Simulation summary

Q: What does r2SCAN+rVV10 give for a surface Al atom (bonded to 5 O, and to Cl of the adsorbate; 1.9 Å below the adsorbate-free surface's top heavy atom) beside intact adsorbed InCl3 on amorphous Al2O3 with a surface OH density of 7.2 nm⁻² (adsorbate coverage of 0.90 per nm²) (remark: one small patch, and a learned potential made the glass; the surface is metastable, as it has a lower form; a bond of the surface opens)?
A: The minimum Al–O bond length is 1.85 Å, the longest Al–O bond is 2.11 Å and the r(Al_surf–Cl_ads) is 2.31 Å.